Computed values

Crystal & Symmetry & Theory & Computed bandgap energy [eV] \\
\hline
InZnCa₆ & #139 & DFT (r2SCAN) & 0.00 \\
C19H12CoN4O4 & Cc & hybrid DFT (HSE06) & 2.72 \\